Calculated properties

the reaction SiH3CH2CHCH2* → CH2CHCH2* + SiH3* on Si-terminated NiSi2(111) was studied in harmonic transition-state theory on RPBE//rev-vdW-DF2, where its base-10 logarithm of the forward reaction rate constant in s⁻¹ at 200 °C equals 0.1, its base-10 logarithm of the forward reaction rate constant in s⁻¹ at 300 °C equals 2.4, its base-10 logarithm of the forward reaction rate constant in s⁻¹ at 400 °C equals 4.0, its log10 of the reverse rate constant in s⁻¹ at 300 °C, per site at unit coverages equals 0.2 and its log10 of the fraction of gas-phase collisions with the surface that lead to reaction at 300 °C equals -14.2.

Si_i (intralayer) in free-standing monolayer 2H-MoSe2 was studied in r2SCAN+rVV10 (remark: the same atoms are lower as another defect; not checked against measurements), where its formation energy when neutral (from diamond-structure Si) equals 3.21 eV.

Within B2GP-PLYP-D3(BJ)//ωB97X-D3(BJ), the reaction WOCl3(g) + e⁻ → WCl3⁺(g) + O⁻(g) + e⁻ (remark: not checked against measurements; a ground state's spin is unsure) is found to have an E_th (thermochemical, 0 K) of 14.03 eV.

the second transition state in the aqueous cleavage of the Ge-O bond of Ge(OH)3-OGe(OH)3 (a cluster model of GeO2) by two HF (3 further explicit waters, etchant at 1 mol/L, its parts already together, associative path; at this point: H transfer) was studied in B3LYP-D4/C-PCM, where its Ge-O bond distance (bond to the leaving group) equals 1.949 Å and its magnitude of the imaginary wavenumber equals 457 cm-1.

the nitrogen-on-oxygen substitutional defect in amorphous indium-gallium-zinc oxide (In:Ga:Zn molar ratio of 3:1:1) (O site, d(O–Ga) = 1.85, 1.95 Å and d(O–In) = 2.16 Å in the pristine structure, E_F = E_CBM, chemical potentials from ½N2 and ½O2) was studied in HISS (remark: a learned potential made the glass; not checked against measurements, and a related check on crystals missed; a single hole may be bound too weakly; one site in one model), where its defect formation energy E^f[X^q] for q = 0 equals 4.37 eV.

Bis(cyclopentadienyl)ruthenium adsorbed on wurtzite CoO(0001) with 5.7 bridging OH per nm² (a model of cobalt's native oxide) (1.40 nm² cell) was studied in r2SCAN+rVV10, where its adsorption-induced change in cell dipole moment, positive with the positive end outward equals 0.15 e Å, its shift in the adsorption energy due to zero-point vibrations equals 0.01 eV and its adsorption entropy from harmonic vibrational frequencies at 250 °C and 1 bar equals -159 J/(mol K).

the gas-phase protolysis CoCp(CO)2 + HCOOH → Co(HCOO)(CO)2 + CpH was studied in ωB97X-D3(BJ), where its r_Co–O (new bond in product 1) equals 2.02 Å, its Mayer bond order of the new Co-O bond in the first product equals 0.80, its Hirshfeld charge of Co in the first product equals 0.21 e, its r(H–C) for the bond formed in the second product equals 1.11 Å and its Mayer bond order of the second product's new hydrogen–carbon bond equals 0.92.

the ring-to-chain isomerization of adsorbed C6 on Al-terminated RuAl(100) (chain-C6: a chain of bare carbon atoms, ring-C6: a ring of bare carbon atoms) was studied in r2SCAN+rVV10//rev-vdW-DF2 (remark: the same calculation in rev-vdW-DF2 missed its lab check), where its intrinsic activation energy of the surface step, from the adsorbed reactant equals 0.60 eV.

The Sc_{Hf}–H_{i} complex in monoclinic HfO2 (P2_1/c) (net magnetization 1 μB (q = +1), 0 μB (q = 0)) was studied in HSE06, where its ΔQ (+1/0) equals 3.28 amu^½ Å and its maximum displacement of any atom between the q = +1 and q = 0 geometries equals 0.16 Å.

the aqueous ligand substitution [VOF4(H2O)]⁻ + HF → [VF5(OH)]⁻ + H2O was studied in PBE0-D3(BJ)/SMD//B3LYP-D4 with no outer waters (remark: not checked against measurements, and ωB97M-V/SMD's mean absolute error on binding constants is 8.1 log units), where its log_10 K (25 °C) equals -14.7.

A C atom (in C2H5; bonded to 2 H and C, and to 2 Ru of the surface) of reacted EtI (split into C2H5 (on Ru) and I (on Ru)) on bare Ru(0001) (coverage 0.99 per nm²) was studied in RPBE ΔSCF on r2SCAN+rVV10 geometries (remark: its lab check passed, but had no case like this; other products may be lower), where its E_B(C 1s) (E_F = 0, calibrated to one experimental line) equals 284.02 eV.

1-hexyne adsorbed on clean (111) surface of copper (supercell area of 0.88 nm²) was studied in transition-state theory on r2SCAN+rVV10, where its k_B T² d ln k_des/dT for molecular desorption at 250 °C equals 2.00 eV, its log10 of the prefactor of molecular desorption in s⁻¹ at 250 °C equals 18.9, its log10 of the rate coefficient for molecular desorption in s⁻¹ at 150 °C equals -4.9, its log10 of the rate coefficient for molecular desorption in s⁻¹ at 250 °C equals -0.3, its log10 of the rate coefficient for molecular desorption in s⁻¹ at 350 °C equals 2.8 and its log10 of the rate coefficient for molecular desorption in s⁻¹ at 450 °C equals 5.0.